r2SCAN predicts that EuAl2Ge2 (space group P-3m1) has a bare plasma frequency ω_pl of 2.17 eV, an RMS Fermi velocity of 3.99 ×10⁵ m/s, a ρ·λ of 47.8 ×10⁻¹⁶ Ω m², a min. plasma freq. of 1.34 eV, a maximum plasma energy ħω_p of 2.48 eV and a figure of merit ρλ along the optimal transport axis of 39.0 ×10⁻¹⁶ Ω m².

r2SCAN gives La2MgIn (space group P4/mmm, tetragonal) a bare plasma frequency ω_pl of 2.84 eV, an RMS Fermi velocity of 3.42 ×10⁵ m/s, a ρ·λ of 21.9 ×10⁻¹⁶ Ω m², a min. plasma freq. of 2.72 eV, a maximum plasma energy ħω_p of 3.06 eV and a figure of merit ρλ along the optimal transport axis of 19.9 ×10⁻¹⁶ Ω m².

r2SCAN gives NiZn5 (space group P-62m, hexagonal) a bare plasma frequency ω_pl of 7.51 eV, an RMS Fermi velocity of 9.73 ×10⁵ m/s, a ρ·λ of 8.62 ×10⁻¹⁶ Ω m², a min. plasma freq. of 7.38 eV, a maximum plasma energy ħω_p of 7.78 eV and a figure of merit ρλ along the optimal transport axis of 8.11 ×10⁻¹⁶ Ω m².

r2SCAN predicts that Ca2Ag4Ga3Sn (space group P-4m2) has a bare plasma frequency ω_pl of 5.42 eV, an RMS Fermi velocity of 7.50 ×10⁵ m/s, a ρ·λ of 13.2 ×10⁻¹⁶ Ω m², a min. plasma freq. of 2.86 eV, a maximum plasma energy ħω_p of 6.32 eV and a figure of merit ρλ along the optimal transport axis of 9.86 ×10⁻¹⁶ Ω m².

r2SCAN predicts that La3In7 (space group Cmmm, orthorhombic) has a bare plasma frequency ω_pl of 3.14 eV, an RMS Fermi velocity of 4.11 ×10⁵ m/s, a ρ·λ of 24.0 ×10⁻¹⁶ Ω m², a min. plasma freq. of 2.76 eV, a maximum plasma energy ħω_p of 3.74 eV and a figure of merit ρλ along the optimal transport axis of 17.9 ×10⁻¹⁶ Ω m².

r2SCAN gives Sr2CaPt4Ge3 (space group P-4m2, tetragonal) a bare plasma frequency ω_pl of 3.69 eV, an RMS Fermi velocity of 4.38 ×10⁵ m/s, a ρ·λ of 17.8 ×10⁻¹⁶ Ω m², a min. plasma freq. of 3.11 eV, a maximum plasma energy ħω_p of 3.96 eV and a figure of merit ρλ along the optimal transport axis of 15.4 ×10⁻¹⁶ Ω m².

r2SCAN+U predicts that Sr4Ti4O11 (space group Pmm2, orthorhombic) has a bare plasma frequency ω_pl of 1.90 eV, an RMS Fermi velocity of 2.86 ×10⁵ m/s, a ρ·λ of 40.5 ×10⁻¹⁶ Ω m², a min. plasma freq. of 1.70 eV, a maximum plasma energy ħω_p of 2.01 eV and a figure of merit ρλ along the optimal transport axis of 38.5 ×10⁻¹⁶ Ω m².

r2SCAN gives Hf5Co4In (space group P4/mmm) a bare plasma frequency ω_pl of 2.58 eV, an RMS Fermi velocity of 2.92 ×10⁵ m/s, a ρ·λ of 26.1 ×10⁻¹⁶ Ω m², a min. plasma freq. of 0.57 eV, a maximum plasma energy ħω_p of 3.14 eV and a figure of merit ρλ along the optimal transport axis of 17.8 ×10⁻¹⁶ Ω m².

r2SCAN predicts that Sc5Co2Te (space group I4/mcm, tetragonal) has a bare plasma frequency ω_pl of 1.47 eV, an RMS Fermi velocity of 1.56 ×10⁵ m/s, a ρ·λ of 39.2 ×10⁻¹⁶ Ω m², a min. plasma freq. of 1.43 eV, a maximum plasma energy ħω_p of 1.49 eV and a figure of merit ρλ along the optimal transport axis of 37.3 ×10⁻¹⁶ Ω m².

r2SCAN gives RuPtGaAl (space group Pmmm, orthorhombic) a bare plasma frequency ω_pl of 4.67 eV, an RMS Fermi velocity of 8.09 ×10⁵ m/s, a ρ·λ of 19.6 ×10⁻¹⁶ Ω m², a min. plasma freq. of 4.36 eV, a maximum plasma energy ħω_p of 5.03 eV and a figure of merit ρλ along the optimal transport axis of 17.8 ×10⁻¹⁶ Ω m².

r2SCAN predicts that Rh2Al (space group Cmcm, orthorhombic) has a bare plasma frequency ω_pl of 4.58 eV, an RMS Fermi velocity of 4.09 ×10⁵ m/s, a ρ·λ of 10.1 ×10⁻¹⁶ Ω m², a min. plasma freq. of 3.55 eV, a maximum plasma energy ħω_p of 5.26 eV and a figure of merit ρλ along the optimal transport axis of 7.74 ×10⁻¹⁶ Ω m².

r2SCAN predicts that Ni5SiB (space group P4/mmm, tetragonal) has a bare plasma frequency ω_pl of 3.69 eV, an RMS Fermi velocity of 2.74 ×10⁵ m/s, a ρ·λ of 11.4 ×10⁻¹⁶ Ω m², a min. plasma freq. of 3.54 eV, a maximum plasma energy ħω_p of 3.98 eV and a figure of merit ρλ along the optimal transport axis of 10.1 ×10⁻¹⁶ Ω m².

r2SCAN predicts that ZrTaCo2 (space group Amm2, orthorhombic) has a bare plasma frequency ω_pl of 3.92 eV, an RMS Fermi velocity of 3.44 ×10⁵ m/s, a ρ·λ of 12.2 ×10⁻¹⁶ Ω m², a min. plasma freq. of 3.26 eV, a maximum plasma energy ħω_p of 4.49 eV and a figure of merit ρλ along the optimal transport axis of 9.89 ×10⁻¹⁶ Ω m².

r2SCAN gives VNiPd2 (space group I4/mmm, tetragonal) a bare plasma frequency ω_pl of 3.74 eV, an RMS Fermi velocity of 2.94 ×10⁵ m/s, a ρ·λ of 11.4 ×10⁻¹⁶ Ω m², a min. plasma freq. of 2.90 eV, a maximum plasma energy ħω_p of 4.10 eV and a figure of merit ρλ along the optimal transport axis of 9.41 ×10⁻¹⁶ Ω m².

r2SCAN gives LiMg2Ga (space group Fm-3m, cubic) a bare plasma frequency ω_pl of 3.84 eV, an RMS Fermi velocity of 6.76 ×10⁵ m/s and a ρ·λ of 23.8 ×10⁻¹⁶ Ω m².

r2SCAN predicts that MgZr2Ga (space group P4/mmm, tetragonal) has a bare plasma frequency ω_pl of 4.19 eV, an RMS Fermi velocity of 4.04 ×10⁵ m/s, a ρ·λ of 12.1 ×10⁻¹⁶ Ω m², a min. plasma freq. of 2.93 eV, a maximum plasma energy ħω_p of 4.69 eV and a figure of merit ρλ along the optimal transport axis of 9.80 ×10⁻¹⁶ Ω m².